tetragonal Re5Al4Si6 in I4 was studied in r2SCAN, where its density equals 10.02 g/cm^3, its formation energy ΔEcp relative to the most competing phases equals 45 meV/atom, its atomisation energy per atom equals 5.79 eV per atom and its N(EF) equals 0.14 per eV per atom. Within r2SCAN+rVV10, a (20-1) slab of monoclinic WAs2 in C2/m is found to have a surface energy σ of 0.81 J/m².